First-principles data

At the PBEsol on r2SCAN geometries level, a platinum interstitial defect (Pt_{i}) in NbSi2 (P6_222, #180) (remark: not checked against measurements) shows a solution energy of Pt relative to bulk Pt of 2.41 eV. At the r2SCAN-D4//ωB97X-D3(BJ) level, the product complex of the gas-phase ligand exchange Rh(Me-amd)(CO)2 + Zn(C2H5)2 → Rh(C2H5)(CO)2 + Zn(Me-amd)(C2H5) (singlet; Me-amd: N,N'-dimethylacetamidinate) (remark: not checked against measurements) shows a ΔH(298 K) relative to separated reactants of -117.8 kJ/mol.